S substituting for O (site 1 of 2) in YGe2TaO8 (I-4m2) (3.12% S) was studied in r²SCAN, where its median energy of the optical transitions equals 8.595 eV.
Sc2ZrCo3 (No. 123) was studied in HSE, where its density of states within about 0.4 eV of the Fermi level equals 0.391 states/eV per atom, its spin polarisation near the Fermi level equals 10.49 % and its largest spin moment on one atom equals 1.582 μB.